DFT (r2SCAN) gives Rh2AlGa (space group Fm-3m) (1 + 1 superlattice) a mean atomic volume of 13.4 A^3/atom.